Simulation summary

r2SCAN meta-GGA run on SrAuGe in No. 187, no spin finished: formation energy from the elements = -0.74 eV atom⁻¹